Simulation summary

B2 CoAl
functional: r2SCAN+rVV10
N(E) within ~0.4 eV of EF: 0.429 states/eV per atom

Ni6Ga4AlIn (space group I4/mmm)
functional: optB86b-vdW
N(E) within ~0.4 eV of EF: 0.443 states/eV per atom

C4Nb7Mo (space group P3m1)
functional: GGA-PBEsol
N(E) within ~0.4 eV of EF: 0.490 states/eV per atom
Voigt–Reuss–Hill shear modulus: 104.8 GPa
aggregate Young's modulus Y (VRH): 274.4 GPa
frequency of the highest optical mode at Γ in the computed cell: 658.4 cm^-1
excess enthalpy over a mechanical mixture of P-3m1 CMo₂ and P-3m1 CNb₂: -9.734 meV atom⁻¹
νH: 0.308

Ge₇Si₃C₄ (space group R3m)
functional: GGA-PBEsol
N(E) within ~0.4 eV of EF: 0.187 states/eV per atom